compound  case  functional  remark  result
CoSi2(111) (bare, Si-Co-Si termination)  C atom (in a molecule with no bond to the surface; bonded to 3 H and C; one of 3 alike) of intact adsorbed GaEt3, coverage 0.91 per nm²  r2SCAN+rVV10  at best metastable, as a reacted form is lower  d_min(C–H) 1.09 Å; maximum bond distance r_max(C–H) 1.10 Å; carbon–carbon bond length 1.52 Å; z − z(top heavy atom of the adsorbate-free surface) 3.4 Å
hydroxylated (0001) surface of α-Al2O3 with OH coverages of 5.1 nm⁻² (terminal) and 5.1 nm⁻² (bridging)  C atom (bonded to 3 H and C) of intact adsorbed acetic acid, coverage 0.73 per nm²  r2SCAN+rVV10  a bond of the surface opens  d_min(C–H) 1.08 Å; maximum bond distance r_max(C–H) 1.09 Å; carbon–carbon bond length 1.48 Å; z − z(top heavy atom of the adsorbate-free surface) 1.2 Å
bare Rh(111)  C atom (bonded to 3 H and C; one of 3 alike) of intact adsorbed tBuOH, coverage 1.01 per nm²  r2SCAN+rVV10  -  d_min(C–H) 1.09 Å; maximum bond distance r_max(C–H) 1.10 Å; carbon–carbon bond length 1.52 Å; z − z(top heavy atom of the adsorbate-free surface) 3.3 Å
bare (111)-oriented platinum surface  C atom (bonded to 3 H and N; one of 4 alike) of intact adsorbed SiMe2(NMe2)2, coverage 0.94 per nm²  r2SCAN+rVV10  -  d_min(C–H) 1.09 Å; maximum bond distance r_max(C–H) 1.10 Å; bond distance R(C–N) 1.49 Å; z − z(top heavy atom of the adsorbate-free surface) 2.9 Å
pristine NiSi(010) in the Pnma setting with b as the smallest lattice parameter  C atom (in C2H6Pt; bonded to 3 H and Pt, and to Ni of the surface) of reacted Pt(MeCp)Me3 (split into C2H6Pt (on Ni and Si), C6H7 (on Ni and Si) and CH3 (on Si)), coverage 0.89 per nm²  r2SCAN+rVV10  the thin slab distorts; the surface is metastable, as it has a lower form; other products may be lower  d_min(C–H) 1.09 Å; maximum bond distance r_max(C–H) 1.12 Å; bond distance R(C–Pt) 2.19 Å; C(adsorbate)-Ni(surface) bond distance 2.27 Å; z − z(top heavy atom of the adsorbate-free surface) 2.5 Å
distorted cubic TaN(100) without adsorbates  C atom (bonded to 2 H and 2 C; 2.7 Å above the adsorbate-free surface's top heavy atom) of intact adsorbed Ru(EtCp)2, coverage 0.65 per nm²  r2SCAN+rVV10  the thin slab distorts; the surface is metastable, as it has a lower form; a lower magnetic state wasn't used; partly dissociated, with a bond stretched by over 18%; a bond of the surface opens  d_min(C–H) 1.09 Å; maximum bond distance r_max(C–H) 1.11 Å; min. C-C bond distance 1.49 Å; maximum C–C bond length 1.53 Å
bare monoclinic-phase HfO2 (-111) substrate  C atom (in C8H24N4Ta; bonded to 3 H and N; one of 8 alike) of the adsorbed product of the step Ta(NMe2)5 → Ta(NMe2)4* + NMe2*, coverage 0.76 per nm²  r2SCAN+rVV10  the product may have lower forms  d_min(C–H) 1.09 Å; maximum bond distance r_max(C–H) 1.10 Å; bond distance R(C–N) 1.47 Å; z − z(top heavy atom of the adsorbate-free surface) 2.0 Å
amorphous InGaZnO4 surface at a coverage of 6.9 OH per nm²  C atom (in C2H7NSi; bonded to 3 H and N; one of 2 alike) of the adsorbed product of the step O-H* + O-SiH(NMe2)2* → (O)2SiH(NMe2)* + HNMe2 (earlier: SiH(NMe2)3 binds at O-H and loses NMe2 as HNMe2), coverage 0.86 per nm²  r2SCAN+rVV10  one small patch, and a learned potential made the glass; the surface is metastable, as it has a lower form; the product may have lower forms  d_min(C–H) 1.09 Å; maximum bond distance r_max(C–H) 1.10 Å; bond distance R(C–N) 1.46 Å; z − z(top heavy atom of the adsorbate-free surface) 1.1 Å
hydroxylated hexagonal La2O3(0001) with a surface OH concentration of 10.0 × 10¹⁴ cm⁻²  C atom (in C3H9Si; bonded to 3 H and Si; one of 3 alike) of reacted SiMe3Cl (split into C3H9Si (on O) and Cl (on La)), coverage 0.83 per nm²  r2SCAN+rVV10  one of several forms of this termination; the surface is metastable, as it has a lower form; other products may be lower  d_min(C–H) 1.09 Å; maximum bond distance r_max(C–H) 1.10 Å; bond distance R(C–Si) 1.88 Å; z − z(top heavy atom of the adsorbate-free surface) 1.6 Å
bare monoclinic ZrO2(-111)  C atom (bonded to 2 H, C and Ga; C-C 1.53 Å, C-Ga 1.99 Å) of intact adsorbed GaEt3, coverage 0.75 per nm²  r2SCAN+rVV10  -  d_min(C–H) 1.09 Å; maximum bond distance r_max(C–H) 1.10 Å; z − z(top heavy atom of the adsorbate-free surface) 2.9 Å
pristine (101) facet of anatase TiO2  C atom (bonded to 3 H and N; one of 4 alike) of intact adsorbed SiMe2(NMe2)2, coverage 0.86 per nm²  r2SCAN+rVV10  -  d_min(C–H) 1.08 Å; maximum bond distance r_max(C–H) 1.10 Å; bond distance R(C–N) 1.49 Å; z − z(top heavy atom of the adsorbate-free surface) 1.9 Å
W(110), with half a layer of O in threefold hollows (2×1)  C atom (in CH3; bonded to 3 H, and to 3 W of the surface) of the adsorbed product of the step InMe3 → InMe2* + Me*, coverage 0.88 per nm²  r2SCAN+rVV10  the product may have lower forms  d_min(C–H) 1.10 Å; maximum bond distance r_max(C–H) 1.11 Å; shortest C(adsorbate)–W(surface) bond length 2.27 Å; longest C–W(surf) bond length 2.65 Å; z − z(top heavy atom of the adsorbate-free surface) 0.7 Å
bare AlN(10-10) surface  C atom (in C2H6N; bonded to 3 H and N; C-N 1.42 Å) of the adsorbed product of the step Ti(NMe2)4 → Ti(NMe2)3* + NMe2*, coverage 1.08 per nm²  r2SCAN+rVV10  the product may have lower forms  d_min(C–H) 1.09 Å; maximum bond distance r_max(C–H) 1.17 Å; z − z(top heavy atom of the adsorbate-free surface) 2.2 Å
bare β-Si3N4(0001)  C atom (in C8H12Pt; bonded to 3 H and Pt; C-Pt 2.00 Å) of reacted Pt(MeCp)Me3 (split into C9H15Pt (on N and Si) and H (on N)), coverage 0.67 per nm²  r2SCAN+rVV10  the surface is metastable, as it has a lower form; other products may be lower  d_min(C–H) 1.09 Å; maximum bond distance r_max(C–H) 1.13 Å; z − z(top heavy atom of the adsorbate-free surface) 2.0 Å
bare (0001)-oriented ruthenium surface  C atom (bonded to 2 H, C and Si) of intact adsorbed Si(nPr)(OMe)3, coverage 0.63 per nm²  r2SCAN+rVV10  -  d_min(C–H) 1.10 Å; maximum bond distance r_max(C–H) 1.11 Å; carbon–carbon bond length 1.53 Å; bond distance R(C–Si) 1.84 Å; z − z(top heavy atom of the adsorbate-free surface) 3.3 Å
bare GaN(10-10)  C atom (in C2H5; bonded to 2 H and C, and to Ga of the surface; one of 2 alike) of reacted AlEt3 (split into C2H5Al (on Ga and N) and 2 × C2H5 (on Ga)), coverage 1.01 per nm²  r2SCAN+rVV10  other products may be lower  d_min(C–H) 1.09 Å; maximum bond distance r_max(C–H) 1.10 Å; carbon–carbon bond length 1.53 Å; C(adsorbate)-Ga(surface) bond distance 1.99 Å; z − z(top heavy atom of the adsorbate-free surface) 2.1 Å
bare Al(111)  C atom (bonded to 3 H and N; one of 6 alike) of intact adsorbed HfCp(NMe2)3, coverage 0.91 per nm²  r2SCAN+rVV10  -  d_min(C–H) 1.09 Å; maximum bond distance r_max(C–H) 1.10 Å; bond distance R(C–N) 1.45 Å; z − z(top heavy atom of the adsorbate-free surface) 6.8 Å